{"formula": "Al2Au", "sg": "Fm-3m", "case": "Be impurity, chemical potentials bounded by the elemental phases or spontaneous vacancy formation, competing compounds not considered", "xc": "optB86b-vdW on r2SCAN geometries", "remark": "the same calculation in r2SCAN missed its lab check", "activation energy for Al-vacancy-mediated diffusion at equilibrium under Au-rich conditions, referenced to the most stable site [eV]": 2.21, "Al-rich equilibrium activation enthalpy of diffusion via V_Al, with its most stable site as the zero of energy [eV]": 3.42}